Task: estimate the HSE06 result for Zn-on-Si substitutional defect near the amorphous SiO2/amorphous InGaZnO4 heterointerface (z = 1.1 Å into a-SiO2 (z = 0 at interface 1), bonding neighbors: 4 O) (remark: one site in one model; a metastable level; includes a wider rearrangement of the stack; not converged with the cell's size; this method missed its lab check).
Answer: thermodynamic charge-state transition energy (-1/-2) measured from the valence band top of amorphous InGaZnO4 1.24 eV, trap depth below the conduction band of amorphous InGaZnO4, -1/-2 transition 1.39 eV, thermodynamic charge-state transition energy (-1/-2) measured from the valence band top of amorphous SiO2 1.69 eV and trap depth below the conduction band of amorphous SiO2, -1/-2 transition 5.78 eV